First-principles data

With r²SCAN, we obtain for a neutral Ge vacancy defect in Cu2Ge in P-62m, no. 189 (2d site at (1/3, 2/3, 0.5), Ge-rich limit) a defect formation energy of -0.7 eV.

Calculations on a neutral Ca vacancy defect in Ca2NiN2 in I4/mmm, no. 139 (Ca-rich growth conditions) with r²SCAN yield a defect formation energy of 6.0 eV.

With r²SCAN, we obtain for a neutral F vacancy defect in Ba2WO3F4 in Cc, no. 9 (lattice site 4a (0.0 0.15 0.38), μ_F at the F-rich limit) a defect formation energy of 5.0 eV.

With r²SCAN, we obtain for a neutral Si vacancy defect in LaRu3Si2 in P6/mmm, no. 191 (Si-rich growth conditions) a defect formation energy of 3.6 eV.

Calculations on a neutral In vacancy defect in BaCuIn2 in Cmcm, no. 63 (In-rich growth conditions) with r²SCAN yield a defect formation energy of 1.5 eV.

With r²SCAN, we obtain for a neutral Zr vacancy defect in Zr3Ge in P42/n, no. 86 (at (0.03, 0.57, 0.24), Wyckoff 8g, in the Zr-rich regime) a defect formation energy of 2.7 eV.

Calculations on a neutral Al vacancy defect in Mg3Mo2Al18 in Fd-3m, no. 227 (at (0.48, 0.12, 0.12), Wyckoff 48f, μ_Al at the Al-rich limit) with r²SCAN yield a defect formation energy of 0.8 eV.

Calculations on a neutral Ba vacancy defect in BaIr4Sn6 in I-42m, no. 121 (Ba-rich growth conditions) with r²SCAN yield a defect formation energy of 2.4 eV.

Calculations on a neutral O vacancy defect in Gd2Mo4O15 in P-1, no. 2 (Wyckoff 2i, x = 0.11, y = 0.88, z = 0.17, oxygen-rich growth) with r²SCAN yield a defect formation energy of 3.2 eV.

Calculations on a neutral C vacancy defect in Ta3AlC2 in P63/mmc, no. 194 (C-rich growth conditions) with r²SCAN yield a defect formation energy of 1.8 eV.

With r²SCAN+U, we obtain for a neutral O vacancy in La2MgMnO6 in R-3 (O-rich) a defect formation energy of 4.5 eV.

Calculations on a neutral O vacancy defect in cinnabar-type mercuric oxide (O-rich growth conditions) with r²SCAN+rVV10 yield a defect formation energy of 1.4 eV.